DFT results

When Si: silicon with 2 P added and 3 Si removed, in charge state +1, structure 0a586d is calculated with PBEsol, the ΔE vs. initial structure is -0.46 eV.